Calculated properties

Calculations on YBiAlGaO6 (R3) with SCAN (remark: doubtful: it includes the strain energy of another functional's geometry) yield an energy of mixing from Bi2AlGaO6 and Y2AlGaO6 in the R3 structure of 14.54 meV/atom.